Calculated properties

We ran HSE06 on ordered W0.625Mo0.375 in Im-3m (on the lattice of Ta5Mo3) and found that its density of states within about 0.2 eV of the Fermi level is 0.378 states/eV per atom. When F6LuW in Fm-3m is calculated with PBEsol, the density of states within about 0.2 eV of the Fermi level is 1.629 states/eV per atom, the shear modulus (Hill average) is 25.23 GPa, the Young's modulus (Hill average) is 69.70 GPa, the elastic constant C11 is 260.6 GPa, the elastic constant C12 is 16.25 GPa and the elastic constant C44 is 0.71 GPa. We ran HSE12s on MoP in P-6m2 (+4.5% shear strain between [0001] and [11-20]) and found that its density of states within about 0.2 eV of the Fermi level is 0.290 states/eV per atom, its mean Fermi velocity is 7.783 10⁵ m/s, its energy relative to the unstrained cell is 17.45 meV/atom and its shear stress is 8.872 GPa. We ran TPSS on F3Pd in R-3c and found that its density of states within about 0.2 eV of the Fermi level is 0.618 states/eV per atom. We ran HSE12 on AgLa2PtZn4 in Amm2 and found that its density of states within about 0.2 eV of the Fermi level is 0.382 states/eV per atom. When MoTaW2 in P2/m is calculated with r2SCAN, the density of states within about 0.2 eV of the Fermi level is 0.355 states/eV per atom, the mean Fermi velocity is 7.687 10⁵ m/s, the Drude plasma energy (mean over directions) is 6.589 eV and the resistivity times mean free path, ρλ (mean over directions) is 10.31 10⁻¹⁶ Ω m². When CuNiSn4 in P4/mmm (+3.6% shear strain between [110] and [001]) is calculated with HSE06, the density of states within about 0.2 eV of the Fermi level is 0.350 states/eV per atom and the shear stress is 0.735 GPa. When AgPt in P4/nmm is calculated with LDA, the density of states within about 0.2 eV of the Fermi level is 0.839 states/eV per atom and the mean Fermi velocity is 4.204 10⁵ m/s. When AsSiTe2Zr2 in P-4m2 (+1.5% biaxial strain in the (001) plane) is calculated with r2SCAN+D3(BJ), the density of states within about 0.2 eV of the Fermi level is 0.223 states/eV per atom, the energy relative to the unstrained cell is 5.665 meV/atom and the mean in-plane stress, positive in tension is 2.571 GPa. We ran LDA on AuGa6La in P4/mmm and found that its density of states within about 0.2 eV of the Fermi level is 0.277 states/eV per atom. We ran HSE06 on ZrMoZn4 in F-43m (-0.5% biaxial strain in the (111) plane) and found that its density of states within about 0.2 eV of the Fermi level is 0.325 states/eV per atom, its energy relative to the unstrained cell is 0.663 meV/atom and its mean in-plane stress, positive in tension is -1.456 GPa. When RhZr in Cmcm is calculated with r2SCAN+rVV10, the density of states within about 0.2 eV of the Fermi level is 0.698 states/eV per atom and the mean Fermi velocity is 4.048 10⁵ m/s. We ran optB86b-vdW on CuPt2Zn in I4/mmm and found that its density of states within about 0.2 eV of the Fermi level is 0.358 states/eV per atom and its mean Fermi velocity is 7.867 10⁵ m/s. We ran r2SCAN+SOC on CuIn2 in C2/c and found that its density of states within about 0.2 eV of the Fermi level is 0.310 states/eV per atom. We ran optB86b-vdW on AlAs3Ga4N2 in R3m (+1% biaxial strain in the (0001) plane) and found that its density of states within about 0.2 eV of the Fermi level is 0.108 states/eV per atom. When Ir5Mn in Cmmm is calculated with LDA, the density of states within about 0.2 eV of the Fermi level is 0.894 states/eV per atom, the spin polarisation near the Fermi level is 18.57 % and the largest spin moment on one atom is 2.246 μB. We ran r2SCAN on N2TaTi2W in P4mm and found that its density of states within about 0.2 eV of the Fermi level is 0.844 states/eV per atom, its Drude plasma energy (mean over directions) is 4.665 eV, its Drude plasma energy (in the basal plane) is 5.573 eV, its Drude plasma energy (along c) is 1.782 eV, its resistivity times mean free path, ρλ (mean over directions) is 8.726 10⁻¹⁶ Ω m² and its resistivity times mean free path, ρλ (in the basal plane) is 6.224 10⁻¹⁶ Ω m². When 2Ha-Se2Ta is calculated with TM, the density of states within about 0.2 eV of the Fermi level is 0.805 states/eV per atom. We ran PBEsol+SOC on ordered Sn0.4Si0.4Ge0.2 in R3m (-2.4% uniaxial strain along [0001]) and found that its density of states within about 0.2 eV of the Fermi level is 0.053 states/eV per atom. We ran HSE06 on Ga2Hf in Cmcm and found that its density of states within about 0.2 eV of the Fermi level is 0.438 states/eV per atom. When L12 NiPt3 in Pm-3m (+2.25% shear strain between [110] and [001]) is calculated with r2SCAN+rVV10 (remark: doubtful: the run may have ended in a false, metastable or unconverged electronic or spin state), the density of states within about 0.2 eV of the Fermi level is 1.337 states/eV per atom, the mean Fermi velocity is 3.185 10⁵ m/s, the spin polarisation near the Fermi level is -47.03 %, the largest spin moment on one atom is 0.998 μB and the shear stress is 2.725 GPa. We ran rev-vdW-DF2 on C3NbTaW2 in R3m and found that its density of states within about 0.2 eV of the Fermi level is 0.441 states/eV per atom. When AlCuNiPt in Pmmm (on the lattice of AgPtCuAl) is calculated with SCAN, the density of states within about 0.2 eV of the Fermi level is 0.307 states/eV per atom, the mean Fermi velocity is 4.217 10⁵ m/s and the largest spin moment on one atom is 0.000 μB. We ran optB88-vdW on Cu2GeS3 in Imm2 (+1.2% uniaxial strain along [001]) and found that its density of states within about 0.2 eV of the Fermi level is 0.082 states/eV per atom. When ordered MoGe0.2Si0.8 in P4/mmm is calculated with r2SCAN (remark: doubtful), the density of states within about 0.2 eV of the Fermi level is 1.022 states/eV per atom. When TiZnZr4 in P4/mmm is calculated with r2SCAN+SOC, the density of states within about 0.2 eV of the Fermi level is 1.214 states/eV per atom. We ran PBEsol on AgIn2La in R3m (on the lattice of SrAgIn2) and found that its density of states within about 0.2 eV of the Fermi level is 0.727 states/eV per atom, its mean Fermi velocity is 3.426 10⁵ m/s, its Drude plasma energy (mean over directions) is 3.361 eV, its Drude plasma energy (in the basal plane) is 3.580 eV, its Drude plasma energy (along c) is 2.873 eV and its resistivity times mean free path, ρλ (mean over directions) is 18.52 10⁻¹⁶ Ω m². When TiMo5AlAg in Pmm2 is calculated with r2SCAN, the density of states within about 0.2 eV of the Fermi level is 0.906 states/eV per atom. We ran HSE12s on MoP2 in Cmc2_1 (-1.5% uniaxial strain along [100]) and found that its density of states within about 0.2 eV of the Fermi level is 0.109 states/eV per atom, its energy relative to the unstrained cell is 3.031 meV/atom and its uniaxial stress, positive in tension is -4.782 GPa. When COZr2 in R-3m (+1% uniaxial strain along [0001]) is calculated with LDA, the density of states within about 0.2 eV of the Fermi level is 0.302 states/eV per atom, the mean Fermi velocity is 6.451 10⁵ m/s, the energy relative to the unstrained cell is 0.896 meV/atom and the uniaxial stress, positive in tension is 2.488 GPa. When In2NSc2 in R-3m is calculated with PBEsol, the density of states within about 0.2 eV of the Fermi level is 0.579 states/eV per atom, the shear modulus (Hill average) is 24.65 GPa, the Young's modulus (Hill average) is 67.87 GPa, the elastic constant C11 is 172.2 GPa, the elastic constant C12 is 57.44 GPa and the elastic constant C13 is 37.20 GPa. We ran HSEsol on Ti2MoGa2 in C2/m and found that its density of states within about 0.2 eV of the Fermi level is 0.427 states/eV per atom.